DFT results

## double perovskite Sr2NiWO6 (space group I4/m)
r2SCAN+U results
theoretical density: 6.94 g/cm³
energy relative to competing phases: -33 meV/atom
lab value: Sr2NiWO6 (tetragonal double perovskite, I4/m): density 6.97 g/cm³ (powder, nanostructure, 292 K, X-ray density, nanocrystalline, 49 nm crystallites, XRD Rietveld refinement)

## Bi4As2S3 (space group P-3m1)
r2SCAN+rVV10 results
theoretical density: 7.57 g/cm³
energy relative to competing phases: 60 meV/atom
cohesive energy per atom: 3.05 eV per atom

## ZnSe (space group Fm-3m)
r2SCAN meta-GGA results
theoretical density: 6.38 g/cm³
energy relative to competing phases: 319 meV/atom
cohesive energy per atom: 2.53 eV per atom
total DOS at the Fermi energy: 0.23 per eV per atom
lab value: ZnSe (zincblende, F-43m): density 5.3 g/cm³ (300 K), cohesive energy 2.7 eV per atom

## Mn2ScO5 (space group Cmcm)
r2SCAN meta-GGA results
theoretical density: 4.28 g/cm³
energy relative to competing phases: 56 meV/atom
cohesive energy per atom: 5.64 eV per atom
total DOS at the Fermi energy: 0.13 per eV per atom

## MgAl2Se2S2 (space group R-3m)
r2SCAN+rVV10 results
theoretical density: 3.19 g/cm³
energy relative to competing phases: 3 meV/atom
cohesive energy per atom: 4.26 eV per atom

## orthoferrite YFeO3
r2SCAN+U results
theoretical density: 5.67 g/cm³
energy relative to competing phases: -12 meV/atom
lab value: density 5.667 g/cm³ (perovskite, from unit-cell volume)

## Ba2InGaO5 (space group Imma)
r2SCAN meta-GGA results
theoretical density: 6.33 g/cm³
energy relative to competing phases: -27 meV/atom
cohesive energy per atom: 5.09 eV per atom

## La4IrTe3 (space group Cmmm)
r2SCAN+rVV10 results
theoretical density: 7.18 g/cm³
energy relative to competing phases: 33 meV/atom
cohesive energy per atom: 5.56 eV per atom
total DOS at the Fermi energy: 0.76 per eV per atom

## Bi2O5 (space group C2/c), no spin
r2SCAN meta-GGA results
theoretical density: 8.77 g/cm³
cohesive energy per atom: 3.42 eV per atom
total DOS at the Fermi energy: 0.038 per eV per atom

## LaSc2O4 (space group Cmcm)
r2SCAN+rVV10 results
theoretical density: 5.50 g/cm³
energy relative to competing phases: 61 meV/atom
cohesive energy per atom: 7.09 eV per atom
total DOS at the Fermi energy: 0.20 per eV per atom

## Li4Mn3Cl10 (space group C2/m)
r2SCAN+U+rVV10 results
theoretical density: 2.67 g/cm³
energy relative to competing phases: 6 meV/atom

## YPd2P2 (space group I4/mmm)
r2SCAN meta-GGA results
theoretical density: 7.34 g/cm³
energy relative to competing phases: 48 meV/atom
cohesive energy per atom: 4.84 eV per atom
total DOS at the Fermi energy: 0.24 per eV per atom

## CaCO3 (space group P-1)
r2SCAN meta-GGA results
theoretical density: 2.77 g/cm³
energy relative to competing phases: 7 meV/atom
cohesive energy per atom: 6.07 eV per atom
lab value: CaCO3 (R-3c): cohesive energy 2850 kJ/mol, or 5.908 eV per atom (standard enthalpy of atomisation); CaCO3 (trigonal (marble), R-3c): density 2.71 g/cm³

## PbSb2Te4 (space group R-3m)
r2SCAN+rVV10 results
theoretical density: 6.83 g/cm³
energy relative to competing phases: 7 meV/atom
cohesive energy per atom: 2.87 eV per atom

## Ni2Ru (space group C2/m)
r2SCAN meta-GGA results
theoretical density: 10.41 g/cm³
energy relative to competing phases: 107 meV/atom
cohesive energy per atom: 5.09 eV per atom
total DOS at the Fermi energy: 1.10 per eV per atom

## AuPS (space group Pnma)
r2SCAN meta-GGA results
theoretical density: 7.13 g/cm³
energy relative to competing phases: 121 meV/atom
cohesive energy per atom: 3.32 eV per atom

## hemimorphite (Zn4Si2O7(OH)2·H2O)
r2SCAN meta-GGA results
theoretical density: 3.48 g/cm³
energy relative to competing phases: 14 meV/atom
cohesive energy per atom: 4.51 eV per atom
lab value: density 3.45 g/cm³ (hemimorphite, mineral specific gravity)

## TlBSe3 (space group Cc)
r2SCAN meta-GGA results
theoretical density: 5.97 g/cm³
energy relative to competing phases: 5 meV/atom
cohesive energy per atom: 3.47 eV per atom

## HfTa2C2 (space group Immm)
r2SCAN meta-GGA results
theoretical density: 13.70 g/cm³
energy relative to competing phases: 87 meV/atom
cohesive energy per atom: 8.26 eV per atom
total DOS at the Fermi energy: 0.28 per eV per atom

## NdPd4As2 (space group P42/mnm)
r2SCAN meta-GGA results
theoretical density: 9.76 g/cm³
energy relative to competing phases: -15 meV/atom
total DOS at the Fermi energy: 0.51 per eV per atom

## Pr3SnC (space group Pm-3m)
r2SCAN meta-GGA results
theoretical density: 6.71 g/cm³
total DOS at the Fermi energy: 0.392 per eV per atom

## UMgPd6 (space group P4/mmm)
r2SCAN meta-GGA results
theoretical density: 11.44 g/cm³
energy relative to competing phases: -15 meV/atom
cohesive energy per atom: 4.58 eV per atom
total DOS at the Fermi energy: 0.55 per eV per atom

## Hf4Al3C6 (space group P63/mmc)
r2SCAN meta-GGA results
theoretical density: 9.25 g/cm³
energy relative to competing phases: -1 meV/atom
cohesive energy per atom: 7.07 eV per atom
total DOS at the Fermi energy: 0.06 per eV per atom

## LaMgPdSi2 (space group P4/nmm)
r2SCAN+rVV10 results
theoretical density: 5.43 g/cm³
energy relative to competing phases: 42 meV/atom
cohesive energy per atom: 4.78 eV per atom
total DOS at the Fermi energy: 0.28 per eV per atom

## TaW4N6 (space group P63/mcm)
r2SCAN meta-GGA results
theoretical density: 14.13 g/cm³
energy relative to competing phases: 79 meV/atom
cohesive energy per atom: 6.84 eV per atom
total DOS at the Fermi energy: 0.16 per eV per atom

## quaternary Heusler MnFeCoGa
r2SCAN meta-GGA results
theoretical density: 8.20 g/cm³
energy relative to competing phases: 161 meV/atom
cohesive energy per atom: 3.94 eV per atom
total DOS at the Fermi energy: 0.44 per eV per atom

## AgMoO2(PO4) (space group P21/c)
r2SCAN meta-GGA results
theoretical density: 4.81 g/cm³
energy relative to competing phases: -35 meV/atom
cohesive energy per atom: 5.13 eV per atom

## Nd5Bi3 (space group P63/mcm)
r2SCAN+rVV10 results
theoretical density: 8.86 g/cm³
energy relative to competing phases: -19 meV/atom
total DOS at the Fermi energy: 0.81 per eV per atom

## Zr2PbC MAX phase
DFT (PBEsol) results
theoretical density: 9.18 g/cm³
energy relative to competing phases: -48 meV/atom
total DOS at the Fermi energy: 0.44 per eV per atom
lab value: density 9.2 g/cm³ (M2AX (211 MAX phase), theoretical density from lattice parameters)

## ScSeS (space group P-1)
r2SCAN meta-GGA results
theoretical density: 4.02 g/cm³
energy relative to competing phases: 67 meV/atom
cohesive energy per atom: 4.87 eV per atom

## LiGdTe2 (space group P3m1)
r2SCAN meta-GGA results
theoretical density: 5.40 g/cm³
energy relative to competing phases: 15 meV/atom
cohesive energy per atom: 4.03 eV per atom

## SmRuGe (space group P4/nmm)
r2SCAN meta-GGA results
theoretical density: 8.71 g/cm³
energy relative to competing phases: 33 meV/atom
total DOS at the Fermi energy: 0.70 per eV per atom